Computed values

formula, symmetry, case, method, remark, result
MgO, -, "Li_Mg–Na_Mg, charge -1, spin 1/2, about Cs symmetry, nucleus: O with 4 Mg at 2.03 to 2.16 Å and 1 Na at 2.26 Å, with the most spin", HSE, "HSE06, which gave the structure, may spread the hole too far", principal ¹⁷O hyperfine value (smallest in size) 72.0 MHz; principal ¹⁷O hyperfine value (middle in size) 72.4 MHz; principal ¹⁷O hyperfine value (largest in size) -252 MHz; core-polarization part of the isotropic ¹⁷O hyperfine coupling 90.8 MHz
reaction Ni(CH2CHCH2)(Cp)* → Ni(cyclo[CCHCHCHCH])(CH2CHCH2)* + H* on Si-terminated NiSi2(111) precovered with 5.2 H per nm², -, cell cross-section 1.15 nm^2, rev-vdW-DF2, DFT didn't follow the whole path, C-H distance in the transition state (breaking bond) 1.54 Å; magnitude of the transition state's imaginary frequency (rigid slab) 1128 cm-1; net Bader charge on the adsorbate in the transition state -1.28 e; zero-point correction to the forward barrier -0.23 eV
tetragonal WSi2, No. 139, Ge_i diffusion, r²SCAN, -, magnetic moment of Ge (at the transition state) 0 μB; relaxation volume (at the transition state) 28.9 Å³; shortest Ge-W distance (at the transition state) 2.61 Å; shortest Ge-Si distance (at the transition state) 2.63 Å
monoclinic HfO2, P21/c, "Mg on Hf's site next to W on Hf's site, charge +1, spin 1/2, about C1 symmetry, nucleus: Hf with 7 O at 2.04 to 2.24 Å, 2.24 Å from the atom with the most spin", PBEsol on HSE06 geometries, this charge is never the stable one, net spin on the atom (in its Voronoi cell) -0.010 electrons
amorphous SiO2 with 4.1 OH per nm², -, "band of the bend of OH bonded to Si (the highest in wavenumber of 3 such; one mode per cell) at the reacting site before the step O-H* + SiMe3(NMe2) → O-SiMe2(NMe2)* + CH4, 1.5 nm² cell", r²SCAN+rVV10, "not checked against measurements; one small patch, and a learned potential made the glass", "infrared intensity (per cell, field normal to the surface) 29 km/mol"
monoclinic ZrO2, -, "Hf_Zr–O_i, charge state +2", r²SCAN, such values missed their lab check, initial-state O 1s binding-energy shift from the perfect crystal (one atom 4.3 Å from the defect's centre) 0.56 eV; initial-state O 1s binding-energy shift from the perfect crystal (one atom 5.1 Å from the defect's centre) 0.52 eV
uncovered GaN (10-10) crystal face, -, "etch step CF3I(g) → CF3 (on 1 Ga) + I (on 1 Ga), where the CF3 is held only through its F, with no bond from its C to the surface (CF3I breaking its C-I bond), supercell cross-section 0.99 nm²", HSE06-D3(BJ)//r²SCAN+rVV10, not checked against measurements; a far lower form of the product probably exists, reverse barrier 0.05 eV
a-Ga-Zn-O (cation ratio Ga:Zn = 5:1), -, "O atom (bonded to 3 Ga; 3.93 Å from the defect) at an O vacancy with one H 2.0 Å away (charge -1; as H on metal; the missing O was bonded to 3 Ga; the metals nearest to the vacant site are Ga at 1.2 Å, Ga at 1.5 Å, Ga at 2.9 Å, Ga at 3.3 Å and Ga at 3.5 Å)", r²SCAN, "not checked against measurements; a learned potential made the glass; metals trap two of the electrons; includes a lasting rearrangement of the glass; without the cell's charged background, about 0.2 eV higher per unit of positive charge; with the core hole its sign may differ", initial-state O 1s binding-energy shift (relative to its element's mean in the defect-free film) 0.51 eV; initial-state O 1s binding-energy shift (relative to the same atom without the defect) 0.05 eV
amorphous Si3N4 with 4.3 F and 4.3 NH per nm², -, "etch step (*N)2(*NH)SiF + HCl(g) → (*N)(*NH)SiClF + *NH (HCl breaking the Si-N back bond (to *N)), at the Si that starts bonded to F at 1.59, N at 1.69, N at 1.80 and N at 1.84 Å, whose 1.80 Å bond breaks, 1.16 nm² cell", transition-state theory on RPBE//r²SCAN+rVV10, "r2SCAN+rVV10 missed its lab check on barriers; its edge-sharing tetrahedra may be unusually reactive; one patch of a glass that a learned potential made; one site of one small amorphous model; the surface is metastable, as it has a lower form", "log10 of the rate of crossing the barrier in s⁻¹ (from the gas at 1 Torr, per free site, 25 °C) -20.8; log10 of the rate of crossing the barrier in s⁻¹ (from the gas at 1 Torr, per free site, 250 °C) -11.1; log10 of the rate of crossing the barrier in s⁻¹ (from the gas at 1 Torr, per free site, 600 °C) -5.9"
reaction Ru(acac)3(g) + 5 O3(g) → Ru(s) + 6 CO2(g) + 9 CO(g) + 21/2 H2(g), -, acac: acetylacetonate, r²SCAN+rVV10//rev-vdW-DF2, "this method missed its lab check, putting depositions too far uphill", electronic reaction energy -23.62 eV; reaction free energy with each gas at 1 bar (200 °C) -38.92 eV; reaction free energy with each gas at 1 bar (300 °C) -41.61 eV; reaction free energy with each gas at 1 bar (400 °C) -44.30 eV
hexagonal WC, No. 187, "vacancy-mediated migration of beryllium, on the C sublattice, in a pair with one C vacancy", RPBE on r²SCAN geometries, not checked against measurements, solute-vacancy binding energy (positive if they attract) 0.34 eV
Si vacancy near the interface of SiO2 on the (1-100) face of 4H-SiC, -, "3.8 Å inside the 4H-SiC as measured from interface 2, site with 4 bonds to C", HSE, one site in one model; this method missed its lab check, transition level above valence band of 4H-SiC (-2/-3) 2.87 eV; transition level below conduction band of 4H-SiC (-2/-3) 0.27 eV; transition level above valence band of amorphous SiO2 (-2/-3) 5.36 eV; transition level below conduction band of amorphous SiO2 (-2/-3) 2.11 eV
gas-phase ion-pair formation e⁻ + PCl2(hmds) → PCl2⁻ + hmds⁺ (rearranged) + e⁻, -, hmds: bis(trimethylsilyl)amido, PBE0-D3(BJ)//ωB97X-D3(BJ), not checked against measurements, thermochemical threshold energy at 0 K 7.69 eV
"nitrogen dangling bond with two Si neighbours and one Ga neighbour plus an added F atom, near the interface of Si3N4 grown on the polar faces of Al0.25Ga0.75N", -, d = 1.1 Å into a-Si3N4 from the metal-polar (0001) Al0.25Ga0.75N interface (#1), HSE, one site in one model; this method missed its lab check, isotropic N-14 hyperfine coupling of the atom with the most spin (charge state +1) 29.0 MHz
cubic Al, No. 225, "Mo randomly substituted for Al, 5.8 defects per 100 lattice sites", GGA-PBEsol, -, density of states at the Fermi level 0.41 states/(eV atom)
monoclinic Al7BN8, No. 8, "Re_B defect, alloy with ordered site occupancies", r²SCAN with HSE06 band edges, "spin-orbit coupling matters here, and is left out; less sure for a partly filled d or f shell; the host's gap may be too narrow", transition level above valence band (-1/-2) 4.58 eV; transition level below conduction band (-1/-2) 0.51 eV